Calculated properties

Within r²SCAN, In$_4$PAs$_3$ (Amm2, no. 38) is found to have a transverse sound velocity v$_t$ of the polycrystalline aggregate of 2.381 km/s and a Debye temperature (elastic) of 260.9 K.
Ag2CuPS4 (Aem2) was studied in MACE-MPA-0 (machine-learned potential), where its transverse sound velocity v$_t$ of the polycrystalline aggregate equals 1.947 km/s and its Debye temperature (elastic) equals 238.7 K.
NiAgIr$_6$ (P4/mmm, no. 123) (lattice fixed to that of PtAgIr$_6$) was studied in r²SCAN, where its transverse sound velocity v$_t$ of the polycrystalline aggregate equals 2.494 km/s and its Debye temperature (elastic) equals 339.0 K.
Within r²SCAN, Mn$_7$Cr (I4/mmm, no. 139) (remark: doubtful) is found to have a transverse sound velocity v$_t$ of the polycrystalline aggregate of 3.746 km/s and a Debye temperature (elastic) of 524.0 K.